DFT results

formula; space group; case; method; remark; result
Cu3 Ni1 O6; Cmmm, No. 65; -; DFT-r2SCAN; -; "mean density of states in a window of roughly ±0.4 eV centred on E_F 0.305 states/eV per atom; spin polarization ratio near the Fermi energy -11.03 %; largest local spin magnetic moment μ_spin 0.949 μ_B"
Ir2Co5; R-3m; -; DFT (LDA); -; "mean density of states in a window of roughly ±0.4 eV centred on E_F 1.415 states/eV per atom; spin polarization ratio near the Fermi energy -20.88 %; largest local spin magnetic moment μ_spin 1.644 μ_B"
D022 niobium trialuminide; I4/mmm, No. 139; Hf at the Al position (site 1 of 2), substitution level 1/27; DFT-r2SCAN; -; "a-axis lattice constant 3.869 Å; c 8.551 Å; average distance from the dopant site to its 12 nearest neighbors 2.875 Å; relative change in volume per atom 1.501 %"
copper(II) tetracyanoborate; -; isolated sheet; r²SCAN+D4; -; ionization potential 9.00 eV
Bi2 O5 Ti1; Cmc2_1, No. 36; S at the O position (1-fold site), substitution level 1/20; r²SCAN+D3(BJ); doubtful: it includes the strain energy of another functional's geometry; energy of substitution 2.64 eV
N5 Ti2 V2 Zr1; I4/mmm, No. 139; -; DFT-PBEsol; -; "elastic stiffness coefficient c33 591.1 GPa; elastic stiffness coefficient c44 135.8 GPa; ν_VRH 0.254; aggregate compressional wave velocity V_P 9.188 km/s; speed of sound (shear waves, polycrystal) 5.276 km/s; elastic-constant Debye temperature T_D 821.5 K"
Ti3 V1; Cmcm, No. 63; -; DFT-PBEsol; -; mean density of states in a window of roughly ±0.2 eV centred on E_F 1.243 states/eV per atom
O3 V1 Zn1; P-1, No. 2; (001)-oriented surface, t_film = 5.0 Å; DFT-r2SCAN; -; electron affinity χ 4.36 eV
Ag3 Cu1 Hg2 Sn2 Te8; C2, No. 5; -; DFT-PBEsol; -; calculated E_g 0.00 eV
Ni2AgIn2; P-3m1; -; r²SCAN+rVV10; doubtful: it includes the strain energy of another functional's geometry; enthalpy of formation -0.03 eV per atom
As2 Ga1 In4 Sb3; I-4m2, No. 119; neutral Ga-on-In antisite (next to 4 Sb), 30-atom supercell; DFT-r2SCAN; -; "mean radial displacement of the defect's first coordination shell (positive outward) -0.138 Å; maximum atomic displacement in the host lattice 0.140 Å"
Hf2 N2 Se1; P6_3/mmc, No. 194; (11-20)-oriented surface, t_film = 3.6 Å; DFT-HSE06; -; "mean nearest-neighbour (NN) spacing 2.152 Å; slab thickness between the outermost nuclei 2.999 Å; separation of the closest pair of atoms 2.015 Å"
Al2 Au4 Mn1; I4/mmm, No. 139; neutral Al vacancy defect, 28-atom supercell, referenced to the pure elements; PET-OMat-S (machine-learned potential); -; formation energy 1.37 eV
ZrPt2Si2; P4/nmm; neutral Si interstitial, 40-atom cell, from the pure elements; DFT-PBEsol; -; formation energy 3.07 eV
MgZrPd; P31m; neutral Pd vacancy (6-fold site), 27-atom cell, from the pure elements; r²SCAN+SOC; doubtful: it includes the strain energy of another functional's geometry; formation energy 1.32 eV
Al1 Ca1 Si1 Zn2; I-4m2, No. 119; -; DFT-r2SCAN; -; "a-axis lattice constant 4.019 Å; c 11.22 Å"